[PBE+U] sarcopside-type Ni3P2O8: net spin moment = 0.00 μB/atom
[rigid-ion Morse (force field)] magnesium zinc oxide MgZn5O6 in P3m1, no. 156, +0.8% biaxial strain in the (10-10) plane: strain energy E_s = 0.701 meV per atom, avg. in-plane stress (+ = tension) = 1.212 GPa
[rev-vdW-DF2] ordered WSe0.75Te1.25 in P3m1, no. 156 (remark: doubtful): lattice parameter c = 27.48 Å
[PBE0] Al3P2As in I-4m2, no. 119: calculated smallest direct gap = 3.283 eV